Computed values

cubic Mo(110)/orthorhombic SrSn(010) interface by r²SCAN+rVV10 -> ideal work of separation (W_sep) 1.77 J/m2, shortest interatomic distance across the interface 2.88 angstrom, contact potential 2.62 eV
I-42m Ag2BaGeS4(110) on R-3m RbSmSe2(11-20) by r²SCAN+rVV10 -> ideal work of separation (W_sep) 1.06 J/m2, shortest interatomic distance across the interface 2.51 angstrom, interfacial dipole 0.51 eV
cubic NbN(100)/rhombohedral BaTiO3(11-20) interface by r²SCAN+rVV10 (remark: this method failed a lab check: work of separation) -> ideal work of separation (W_sep) 1.50 J/m2
TiSi2(010) (Cmcm)/tetragonal TmOI(001) interface by r²SCAN+rVV10 (remark: this method failed a lab check: work of separation) -> ideal work of separation (W_sep) 0.49 J/m2